Crystal; Symmetry; Case; Method; Remark; Result; expt.
6H-CdI2; P-3m1; -; hybrid DFT (HSE06); -; calculated bandgap energy 3.12 eV; CdI2 (phase not stated): band gap = 3.5 eV
GaInSb₂; P3m1, No. 156; -; DFT-PBEsol; -; lowest q = 0 optical phonon frequency ν_opt (minus sign if imaginary) 30.92 cm-1; -
CuGaSe2; P-4m2; -; PET-MAD-S 1.6 (machine-learned potential); -; "elastic tensor component C44 39.94 GPa; ν_VRH 0.308; speed of sound (longitudinal, polycrystalline) 4.316 km s⁻¹; aggregate shear-wave velocity V_S 2.273 km s⁻¹; Debye temperature from elastic constants 270.6 K"; CuGaSe2 (chalcopyrite, I-42d): Debye temperature = 275 K
Ti₂SiGe; Pmmm, No. 47; neutral Ti monovacancy (V_{Ti}) (site 2 of 2), biaxially strained by -1.2% in the (100) plane (ordered-cell indices), supercell of 32 atoms; DFT-PBE; -; "mean radial shift ⟨Δr⟩ of the defect's first neighbours (negative if inward) -0.067 Å; maximum host-atom displacement 0.129 Å"; -
MnLaSi₂; Cmcm, No. 63; neutral La monovacancy (V_{La}), 32-atom supercell, elemental reference states; vdW-DF; doubtful: it includes the strain energy of another functional's geometry; ΔE_f 3.55 eV; -
ZnMgO₂; -; (110)-cut slab, ≈8-Å-thick layer, film plane {100} in the underlying cubic frame, outermost Zn exchanged for Hg; DFT-PBEsol; -; "⟨d_NN⟩ 2.088 Å; thickness between the outermost atoms 7.903 Å; shortest interatomic distance between a substituted site and the remainder of the film 2.173 Å"; -
rhombohedral graphite (C); R-3m; neutral C vacancy, under -0.75% of biaxial strain in the (0001) plane, 32-atom cell; vdW-DF; doubtful: the moment doesn't fit the electron count, so bands are partly filled on this k-mesh; "net spin magnetisation per cell 0.837 μ_B; largest atomic spin magnetic moment 0.210 μ_B"; -
Sc₃GaIn₂N₆; P31m, No. 157; -; PET-OMAD-S (machine-learned potential); -; heat of formation -0.98 eV atom⁻¹; -
Mn₂ZnSe₄; Fd-3m, No. 227; -; DFT (r2SCAN); -; "electronic density of states near the Fermi level (within about 0.4 eV) 0.330 states/eV per atom; spin polarisation in the vicinity of the Fermi level 95.82 %; largest atomic spin magnetic moment 3.928 μ_B"; -
Fe₆Mn; C2/m, No. 12; (001) face, 11.3 Å thin film; DFT-PBE; doubtful; total magnetic moment per atom 1.33 μB per atom; -
cobalt; Fm-3m, No. 225; (110) face, 8.6 Å thin film; DFT (LDA); -; total magnetic moment per atom 1.65 μB per atom; -
titanium tribromide; R-3, No. 148; ultrathin sheet, 1-layer; PBE+D3(BJ); -; "⟨d_NN⟩ 2.574 Å; thickness between the outermost atoms 3.027 Å; lattice parameter a 6.312 Å"; -
Cu3Au-type PtCu₃; -; (111) face, 8.6 Å thin film; DFT-PBE; -; electronic density of states near the Fermi level (within about 0.2 eV) 0.368 states/eV per atom; -
NaYS2; R-3m; (11-20) surface, 6.0 Å film; PBE0@PBE; -; calculated E_g (direct) 3.642 eV; -
TiCr2Si6; C222; (001) surface, 12.7 Å film; rVV10; doubtful; electronic density of states near the Fermi level (within about 0.2 eV) 0.620 states/eV per atom; -
ZrHfAl₄C₅; R3m, No. 160; neutral Al monovacancy (V_{Al}) (site 2 of 4), periodic cell with 33 atoms; DFT-PBEsol; -; "mean radial shift ⟨Δr⟩ of the defect's first neighbours (negative if inward) 0.130 Å; maximum host-atom displacement 0.136 Å"; -
SnPb₂Se₃; Immm, No. 71; (100) face, 4.3 Å thin film; DFT (r2SCAN); -; surface formation energy 0.19 J/m^2; -
B₂CSe; R3m, No. 160; ultrathin sheet, 1-layer; DFT-PBE; -; m_h* (harmonic average over directions) 0.253 m_e; -
Ta₈C₅; R-3m, No. 166; -; MACE-MPA-0 (machine-learned potential); -; bulk modulus 275 GPa; -
rock-salt InN; Fm-3m; (001) surface, 7.1 Å film; DFT-PBE; -; "⟨d_NN⟩ 2.334 Å; z_max − z_min of the slab's atomic positions 4.668 Å; min. internuclear distance 2.333 Å"; -
cobalt triphosphide; Im-3, No. 204; -; revPBE; doubtful; electronic density of states near the Fermi level (within about 0.4 eV) 0.045 states/eV per atom; -
zinc-blende gallium nitride; F-43m, No. 216; (110) face, 4.8 Å thin film; PBE0@PBE; -; calculated bandgap energy 3.15 eV; bulk GaN (cubic, F-43m): band gap = 3.23 eV (300 K)
TiZrSr₂O₆; I4/m, No. 87; (100) face, 8.4 Å thin film; DFT-PBEsol; -; "⟨d_NN⟩ 2.040 Å; z_max − z_min of the slab's atomic positions 7.624 Å; min. internuclear distance 1.760 Å"; -
Ga3PAsSb; Imm2; (010) surface, 4.1 Å film; DFT-PBEsol; -; calculated E_g (direct) 0.838 eV; -